| compound | space group | functional | result |
|---|---|---|---|
| Be4In5Al3S16 | P-1 | r2SCANh | E_f -1.03 eV atom⁻¹ |
| WFeP | P-62m | DFT-PBE | mass density 12.22 g/cm^3; energy of cohesion 6.02 eV atom⁻¹; DOS(EF) 0.86 per eV per atom |
| VWB2 | Amm2 | DFT-r2SCAN | mass density 11.02 g/cm^3; energy of cohesion 6.95 eV atom⁻¹; DOS(EF) 0.42 per eV per atom |
| LiFeF4 | C2 | r2SCAN+U | E_f -2.80 eV atom⁻¹ |